Simulation summary

We ran PBEsol on tetragonal Ca2AuSn (space group P4/mmm) and found that its ρλ figure of merit for basal-plane transport is 10.74 10⁻¹⁶ Ω m², its (ρλ)_c is 33.20 10⁻¹⁶ Ω m², its Poisson's ratio (Voigt–Reuss–Hill average) is 0.271, its longitudinal sound velocity v_l (polycrystalline) is 3.594 km/s, its isotropic aggregate V_S is 2.013 km/s and its Debye temperature from elastic constants is 228.4 K. When tetragonal Zr2TaIn (space group P4/mmm) is calculated with r2SCAN, the ρλ figure of merit for basal-plane transport is 9.003 10⁻¹⁶ Ω m² and the (ρλ)_c is 24.57 10⁻¹⁶ Ω m².